| Crystal | Symmetry | Case | Theory | Result |
|---|---|---|---|---|
| ordered VS₁.₅Te₀.₅ | P3m1, No. 156 | on the lattice of Ge2S3Te | HSE12s | largest local spin magnetic moment μ_spin 1.771 μB |
| HfNiSi | I4/mmm | - | r2SCAN | phonon-limited basal-plane resistivity at 300 K 28.41 micro-ohm cm; phonon-induced electrical resistivity in the c direction at 300 K 11.58 micro-ohm cm; electronic MFP λ_e (T = 300 K) 7.269 nm |
| HfNbRh₆ | P4/mmm, No. 123 | - | r2SCAN+SOC | volume 14.7 Å³ per atom |
| WV₂Cr | P4mm, No. 99 | - | r2SCAN | volume 13.4 Å³ per atom |